Simulation summary

When YGe3 in Cmcm (-3% biaxial strain in the (001) plane) is calculated with LDA, the volume is 19 Å³ per atom.